DFT results

amorphous SiO₂ film surface with an areal OH density of 4.1/nm², reaction O-H* + Si(nPr)Cl3 → O-Si(nPr)Cl2* + HCl (Si(nPr)Cl3 = trichloro(propyl)silane), 1.45 nm² surface unit cell, gas-phase pressure of 10 Pa
functional: transition-state theory on ωB97M-V//r2SCAN+rVV10
remark: not checked against measurements; one patch of a glass that a learned potential made; the slab has a lower form
kB T² d ln k_des/dT for the gaseous product at 250 °C: 0.35 eV
log10(k_des/s⁻¹) of the gaseous product at 250 °C: 11.7

amorphous Si₃N₄, surface groups: 4.3 NH₂/nm² + 4.3 NH/nm², reaction [C4H11N]* + MoO2Cl2 → [C4H11N]·MoO2Cl2 at a full inhibitor layer of butylamine (bound by BuNH2 → C4H11N*; 1.7 per nm²), 1.16 nm² surface unit cell, gas-phase pressure of 10 Pa
functional: transition-state theory on r2SCAN+rVV10
remark: not checked against measurements; its edge-sharing tetrahedra may be unusually reactive; one patch of a glass that a learned potential made; the slab has a lower form; with estimated vibrations
kB T² d ln k_des/dT for the gaseous product at 400 °C: 1.10 eV
log₁₀ of the Arrhenius prefactor for desorption of the gaseous reaction product, in s⁻¹, at 400 °C: 18.6
log10(k_des/s⁻¹) of the gaseous product at 400 °C: 10.4